First-principles data

| crystal | space group | system | theory | remark | result |
|---|---|---|---|---|---|
| the aqueous cleavage of the In-N bond of InCl2(H2O)-NHIn(OH)2(H2O) (a cluster model of InN) by OH⁻ | - | 3 further explicit waters, etchant at 1 mol/L, hydrolysis | ωB97M-V/C-PCM//B3LYP-D4 | this method missed its lab check; includes the metal's uptake of water; the metal may hold too few waters; forms with a further bridge, which can be much lower, were left out | Gibbs free energy of the reactant complex relative to the separated reactants at 25 °C -106.4 kJ mol⁻¹; ΔG‡ (In–N cleavage, 25 °C, vs. separated reactants) -47.3 kJ mol⁻¹; Gibbs free energy change from the separated reactants to the product complex at 25 °C -111.1 kJ mol⁻¹ |
| N on O's site near the interface of Al2O3 on Al0.25Ga0.75N(0001) | - | 1.0 Å into the amorphous Al2O3 from interface 1, the Ga face, (0001), of Al0.25Ga0.75N against Al2O3, at a site bonded to 2 Al + 1 Ga, Fermi level at the VBM of Al0.25Ga0.75N, against N2 molecules and O2 molecules | r2SCAN | one site in one model; a nearby site is lower; a lower state of another sort isn't counted; includes a wider rearrangement of the stack; not converged with the cell's size; not checked against measurements | formation energy of the defect with charge q = +3 3.56 eV |
| defect complex of N_O and H near the interface of amorphous Al2O3 on amorphous InGaZn4O7 | - | 6.4 Å deep in a-InGaZn4O7, measured from interface 1 | r2SCAN | one site in one model; the glass itself may hold the carrier; includes a wider rearrangement of the stack; an unsure charge correction; the same calculation in HSE06 missed its lab check | (+6/+5) charge transition level above the a-InGaZn4O7 VBM 0.29 eV; (+6/+3) charge transition level above the a-InGaZn4O7 VBM 0.25 eV |
| clean cobalt (0001) surface | - | reaction WF5* → WF4* + F* (further dissociation; following WF6 → WF5* + F*; the grafted W is bonded to five Co of the surface), A = 0.84 nm² per surface cell | r2SCAN+rVV10 | - | QTAIM (Bader) charge of the reacting Co atom at the transition state -0.34 e; QTAIM (Bader) charge of the reacting W atom at the transition state 2.40 e; QTAIM (Bader) charge of the reacting F atom at the transition state -0.72 e |
| gas-phase proton-transfer reaction SiCl4 + HBr → SiBrCl3 + HCl | - | - | PBE0-D3(BJ)//ωB97X-D3(BJ) | - | 298 K reaction enthalpy 5.4 kJ mol⁻¹ |
| acetic acid adsorbed on bare TaC(100) | - | coverage 0.78 per nm², intact | r2SCAN+rVV10 | this method missed its lab check | binding energy to the surface (negative if bound) -1.36 eV |
| bare (10-10)-oriented GaN surface | - | ordered monolayer of the thiol C4H10S (R-SH → RS* + H*, R = butyl, H* on a surface anion), 1-molecule cell, 3.04 molecules/nm² | BEEF-vdW on rev-vdW-DF2 geometries | not checked against measurements | monolayer formation energy per molecule from the uncoated substrate and the vapor (negative values favorable) -2.65 eV |
| short-circuited Ru(0001)/Hf0.5Zr0.5O2(111)/Ru(0001) capacitor with a polar Pca2_1 film | - | 6 cation planes thick, ordered alloy, hcp Ru strained to fit the film, abrupt single-domain model, polarization counted from cubic fluorite, with Ge in place of all the outermost cations at its top interface, polarized away from the top interface | PBEsol with a finer k-mesh on r2SCAN+rVV10 geometries | the same calculation in HSE06 missed its lab check | conduction-band offset from the electrode Fermi level (P away from the interface) 2.14 eV; n-type Schottky barrier with polarisation pointing towards the interface 1.75 eV; hole Schottky barrier height with polarization pointing away from the interface 1.78 eV; hole barrier height for polarization directed toward the interface 2.17 eV |
| glassy ZnSnO3 | - | reaction Sn-O + HF → Sn-F + H-O of one molecule with one Sn-O bond, for the bond that gave the lowest TS in the search | PBE0-D3(BJ) on r2SCAN+rVV10 geometries | barely checked against measurements; a learned potential made the glass; probably about 0.2 eV too low, to judge by coupled cluster on molecules; the search is unsure in glasses with a metal; the molecule may have easier ways to react; the attacked bond doesn't fully break | transition-state energy above the molecule's lowest state beside the bond 0.30 eV |
| clean GaP(001)-2×4 with mixed dimers | - | reaction PH2C(CH3)3(g) → PHC(CH3)3* + H* (dissociative adsorption; PHC(CH3)3 goes to the Ga atom and H to the P atom) at the two atoms of one dimer (bare Ga and bare P), 2.36 nm² cell | HSE06-D3(BJ)//r2SCAN+rVV10 | not checked against measurements | energy change on reactant adsorption (adsorbed minus separated) -1.21 eV; relative energy of the product (non-interacting reactants taken as zero) -1.16 eV |
| regular Si-N bond near the interface of nitrided SiO2 on the polar faces of 4H-SiC | - | 0.3 Å into the amorphous SiO2 from interface 1, the Si face, (0001), of 4H-SiC against nitrided SiO2, total charge 0, reaction: Si-N + NH3 → Si-NH2 + H-N | RPBE | one path at one site in one model; more than one step, with one saddle converged; not checked against measurements | E_TS − E_IS 2.71 eV; back-reaction barrier, E_b,rev 0.78 eV |
| breaking by HF2⁻ in the presence of NH4⁺, in water, of the Si-Si bond of an edge Si(OH)F-Si on a ten-atom silicon cage capped with H (a (100)-face cluster model of silicon) | - | explicit solvation by 3 extra waters, 1 molar etchant in preassociated form, associative channel | ωB97M-V/C-PCM//B3LYP-D4 | this method missed its lab check; the change with temperature is unreliable | lg(k/s⁻¹) per bond from Eyring theory at 80 °C and c(preassociated etchant) = 1 mol/L 4.4 |
| hexagonal NbN | P-6m2 | zirconium diffusion via vacancies, Nb-site substitutional–vacancy pair, vacancy also on the Nb site | r2SCAN | not checked against measurements; activation energies built on it missed their lab check | activation energy for migration within the (001) plane 3.13 eV; upper bound on the migration barrier for three-dimensional diffusion 3.29 eV; peak energy of the highest impurity–vacancy exchange step, measured from the most strongly bound impurity–vacancy pair 2.44 eV |
| hexagonal La2O3 | P-3m1 | Si on La's site next to Y on La's site, charge +1, C1 but nearly Cs symmetry, local vibrational mode: the 4th highest of 4 | r2SCAN | its lab check passed, but had no case like this | harmonic vibrational wavenumber 779 1/cm; harmonic wavenumber for ²⁸Si → ³⁰Si isotopic substitution at the Si atom of the defect 773 1/cm |
| shorted capacitor of monoclinic (P21/c) Hf0.5Zr0.5O2 (001) between RuAl(110) electrodes | - | 8 cation planes thick, ordered alloy, clamped to the polar phase's lattice, twofold axis a along the polar phase's long axis, CsCl-type RuAl strained to fit the film, abrupt single-domain model | PBEsol on r2SCAN+rVV10 geometries | not checked against measurements | abs(E_z) in the film 0.0 MV/cm |
| interstitial H near the interface of Si3N4 on GaN(1-100) | - | 5.8 Å into the GaN from interface 2, bonded to 1 Ga + 1 N at charge +1, bonded to 3 Ga at charge -1 | HISS | one site in one model; a metastable level in HSE06; the H stays a proton, with its electrons on the stack's own atoms; the same calculation in HSE06 missed its lab check | thermodynamic charge transition level ε(+1/0) referenced to the GaN valence band maximum 4.00 eV; thermodynamic charge transition level ε(0/-1) referenced to the GaN valence band maximum 2.52 eV |
| SiMe3(NMe2) adsorbed on 4H-SiC(000-1), with one H on each top C atom | - | adsorbed as the whole molecule, 1.02 per square nanometre | HSE06-D3//r2SCAN+rVV10 | not checked against measurements | binding energy to the surface (negative if bound) -0.66 eV |
| polar orthorhombic (Pca21) Hf0.5Zr0.5O2 with Y on 9.38% of the cation sites and V on 9.38% of the cation sites | - | stress-free, one quasi-random Hf13Zr13Y3V3O64 cell, uniform polarization reversal with oxygen crossing the cation planes, through Pbcm | LDA | the same calculation in r2SCAN+rVV10 missed its lab check; the polar phase is strongly distorted; real films switch at far lower fields | ideal coercive field from the steepest point of the switching energy profile, forward 11.3 MV/cm; intrinsic switching field from the maximum slope of the energy path, backward 9.3 MV/cm |
| In-Ga-O in the amorphous phase (In:Ga at. ratio 3:1) | - | O atom (bonded to 3 In; to 3 In and 1 Ga without the defect; 1.70 Å from the defect) at an O vacancy (charge +2; the missing O was bonded to 4 In; nearest metals In at 2.1 Å, In at 2.2 Å, In at 2.4 Å, In at 2.6 Å and In at 3.5 Å) | r2SCAN | not checked against measurements; a learned potential made the glass; the structure isn't a minimum in HSE06; without the cell's charged background, about 0.2 eV higher per unit of positive charge; with the core hole its sign may differ | initial-state O 1s core-level shift (CLS) from the mean O binding energy in the defect-free film 0.03 eV; initial-state O 1s core-level binding energy shift relative to the same atom in the defect-free structure -0.40 eV |
| (101) surface of α-cristobalite SiO2 with 4.9 Q³ silanols/nm² | - | band of the bend of CH bonded to two C and Hf (the 5th highest in wavenumber of 5 such; 3 modes per cell) at the reacting site after the step O-Hf(C5H5)(NMe2)(OH)* + H2O → O-Hf(C5H5)(OH)2* + HNMe2 (earlier: HfCp(NMe2)3 binds at O-H and loses NMe2 as HNMe2, then H2O replaces the grafted group's NMe2 with OH, releasing HNMe2), in-plane cell area of 1.6 nm² | r2SCAN+rVV10 | not checked against measurements; the product may have lower forms | IR intensity per cell with the field normal to the surface 74 km/mol |
| pre-reaction complex of the gas-phase protolysis AlH(CH3)2 + CH3CH(CH3)OH → Al(CH3CH(CH3)O)(CH3)2 + H2 | - | singlet state | PBE0-D3(BJ)//ωB97X-D3(BJ) | not checked against measurements | enthalpy relative to the separated reactants at 298 K -87.8 kJ mol⁻¹ |
| β-Si3N4(0001) with 6.0 NH2 and 6.0 NH per nm² | - | reaction N-Ta(NMe2)4* + NH3 + NH3 → N-Ta(NH2)(NMe2)3* + HNMe2 + NH3 (co-reactant's ligand exchange; following N-H* + Ta(NMe2)5 → N-Ta(NMe2)4* + HNMe2; the grafted Ta is bonded to one NH of the surface), 1.50 nm² cell | HSE06-D3(BJ)//r2SCAN+rVV10 | not checked against measurements | co-adsorption energy of both molecules before reaction, negative if bound -0.44 eV; overall reaction energy ΔE (isolated reactants → isolated products) -0.06 eV; reaction energy at the best site found, after byproduct desorption and relative to the separated reactants -0.20 eV; energy change on going from infinitely separated reactants to surface-bound products, before any desorb -0.67 eV; joint desorption energy of the two gaseous products 0.61 eV |
| CH2C(O)CCHC adsorbate on Ir(100) | - | - | optB88-vdW//rev-vdW-DF2 | the same calculation in rev-vdW-DF2 missed its lab check | formation energy relative to CH4(g), H2O(g) and H2(g) 4.84 eV |
| reaction Co(tmeda)Cl2* → CoCl2* + tmeda* on Co/Si-terminated CoSi(100) precovered with 20.5 Co per nm² | - | 1.56 nm² cell, tmeda: tetramethylethylenediamine | r2SCAN+rVV10//rev-vdW-DF2 | the same calculation in rev-vdW-DF2 missed its lab check on clean surfaces' barriers; the energy of spin polarization is rev-vdW-DF2's; an adsorbed state may be short-lived; it may split as it lands; only an estimate, as no saddle converged; the slab's lower magnetic state isn't used; may be off by tenths of an eV, from the treatment of spin | activation energy (E_a) relative to the adsorbed reactant state 0.32 eV |